Computed values

scalar-relativistic LDA predicts that an isolated neutral Zn–Kr atom pair (lowest-energy electronic solution found, vs. two non-interacting atoms) (remark: not checked against measurements) has an interaction energy at a separation of 1.2 Å of 50.26 eV, an interaction energy at a separation of 1.3 Å of 33.54 eV, an interaction energy at a separation of 1.4 Å of 22.56 eV, an interaction energy at a separation of 1.5 Å of 15.30 eV, an interaction energy at a separation of 1.6 Å of 10.48 eV and an interaction energy at a separation of 1.8 Å of 5.091 eV.
DLPNO-CCSD(T)/CBS//B3LYP-D4 plus ωB97M-V/SMD solvation gives the aqueous cleavage of the Si-F bond of Si(OH)3-F by water (helped by F⁻) (with 3 extra explicit water molecules and 1 M etchant, via an associative route) (remark: this method missed its lab check) a ΔG‡ at 25 °C (maximum rise in G from the reactants or any prior minimum) of 66.7 kJ/mol and a log10(k<sub>Eyring</sub>/s⁻¹) per bond at 25 °C with 1 mol/L etchant of 1.1.
optB88-vdW//r2SCAN+rVV10 gives the reaction Si2Cl6 → Si(SiCl3)Cl2* + Cl* at a full inhibitor layer of (dimethylamino)trimethylsilane (bound by SiMe3(NMe2) → SiC5H14N* + ½ H2; 2.0 per nm²), less one molecule per cell, on clean W(110) (1.48 nm² supercell) (remark: not checked against measurements; other bonds change too) a reaction energy before product desorption, relative to the separated reactants of -5.72 eV.
r2SCAN with HSE06 band edges gives Fe on a lattice site (Fe<sub>Ge</sub>) in germanium-I (best-case growth conditions for incorporation, μ_Fe = -0.11 eV and μ_Ge = 0 eV with the elemental standard states as zero) (remark: an unsure finite-size correction; the defect may not keep this charge in a larger cell; not checked against measurements) a defect formation energy of the -3 charge state for E<sub>F</sub> at the valence band edge of 4.32 eV.
LC-ωPBE-D3(BJ)/SMD//B3LYP-D4 with no outer waters predicts that the solution-phase equilibrium HPO<sub>4</sub>²⁻ + [Ni(H<sub>2</sub>O)<sub>6</sub>]²⁺ ⇌ [Ni(HPO<sub>4</sub>)(H<sub>2</sub>O)<sub>5</sub>]⁰ + H<sub>2</sub>O (solvent: water) (ligand, in any protonation state: phosphate) (remark: the same calculation in ωB97M-V/SMD missed its lab check; the method's mean absolute error on like measurements is 8.8 log units) has a log10 of the association constant at 25 °C of 14.4.
ωB97M-V/SMD//B3LYP-D4 predicts that the intermediate in the aqueous cleavage of the Si-O bond of Si(OH)3-OSiF3 (a cluster model of SiO2) by H3PO4 (3 further explicit waters, etchant at 1 mol/L, associative path; at this point: adduct) has a Si-O Wiberg bond order (bond to the leaving group) of 0.51, an IAO net charge q(Si) of the central atom of 1.88 e and a q<sub>IAO</sub>(leaving O) of -1.04 e.
r²SCAN predicts that a Ga atom (bonded to 4 O; 3.30 Å from the defect) at an O vacancy (charge 0; the missing O was bonded to 3 In; nearest metals In at 1.9 Å, In at 2.1 Å, In at 2.4 Å, Ga at 3.3 Å and Ga at 3.6 Å) in amorphous InGaZnO4 of low density (4.75 g/cm³) (remark: such values missed their lab check; a learned potential made the glass; the sign means little, as η is near 1) has a ⁷¹Ga C_Q of -10.2 MHz and an electric field gradient asymmetry parameter of 0.99.
RPBE//r2SCAN+rVV10 predicts that the reaction Si* + F* + SiI4(g) → SiI* + SiFI3(g) at a top Si atom (originally bonded to 3 N and 1 F) on β-Si<sub>3</sub>N<sub>4</sub>(0001) surface terminated with 6.0 F and 6.0 NH per nm² (1.50 nm² surface cell) (remark: not checked against measurements) has a ΔE<sub>uptake</sub> of the ligand of 0.50 eV.